Simulation summary

Formula  Space group  System  Method  Remark  Result
monoclinic Au3In2Bi(010)  C2/m, no. 12  5.4 Å thick  PBEsol+D3(BJ)  -  electron work function 4.37 eV
SnGeSe2  Pmc21  sheet, 3 layers  rev-vdW-DF2  -  average nearest-neighbour interatomic distance 2.640 Å; thickness d from the bottommost to the topmost atom 14.10 Å; mean interlayer d-spacing 5.636 Å
hexagonal gallium selenide(10-10)  P63/mmc, no. 194  16.3 Å thick  DFT (PBE)  -  surface energy 0.28 J/m2
monoclinic CoNiSi2(001)  P21, no. 4  8.9 Å thick  revPBE  -  N(E) within ~0.2 eV of E_F 0.503 states/eV per atom
monoclinic Mg2AlIn  P2/m, no. 10  -  DFT-LDA  -  mean atomic volume 20.5 A^3/atom
ZrTi5N6  C2/m  (100) surface, 12.8 Å film  vdW-DF-C09  doubtful: it includes the strain energy of another functional's geometry  surface energy 2.08 J/m2
monoclinic Ta3Ge2Si4(001)  C2, no. 5  13.3 Å thick  DFT (PBE)  -  N(E) within ~0.2 eV of E_F 0.647 states/eV per atom
trigonal CdZnSeTe(11-20)  P3m1, no. 156  8.7 Å thick  HSE06@PBE  -  calculated E_g (direct) 2.326 eV